DFT results

When Cd₂H₄Ni (space group No. 65) is calculated with PET-OMat-S (machine-learned potential), the volume is 10.6 Å³ per atom.